formula; system; functional; remark; net Mo growth per cycle (300 °C) [atoms/nm²]; net Mo growth per cycle (400 °C) [atoms/nm²]
Mo thermal ALD on Mo(321) with MoCl4 as the precursor and SiH4 as the co-reactant; doses: 10 Pa for 2 s then 100 Pa for 10 s, with 5 s purges; a mean-field microkinetic model on optB88-vdW//rev-vdW-DF2 (worse than guessing on published processes); "this model missed its lab check; every site acts as a step edge in the model; some by-products' volatility is assumed; self-limited growth"; 7.5; 7.9